DFT results

rev-vdW-DF2 run on single Sr atom on unsupported 1H-phase TaS₂ monolayer with one substitutional O at an upper-face S site (remark: the same calculation in r2SCAN+rVV10 missed its lab check) finished: E_sheet + E_free atom − E_sheet+atom at the most stable site = 5.31 eV, E_TS (through-sheet penetration, free atom = 0) = -1.10 eV, adsorption energy at the most stable site relative to bulk Sr, negative if more stable than the bulk = -3.73 eV, E_f of the penetration transition state (μ_Sr = bulk Sr) = 0.48 eV, energy at the most stable site relative to an adatom on the pristine sheet = -0.57 eV, transition-state energy of through-layer migration, adatom on the pristine layer as reference = 3.64 eV